According to r2SCAN meta-GGA, monoclinic In(TeO3)F [P2_1/c] has a formation energy of -1.72 eV per atom.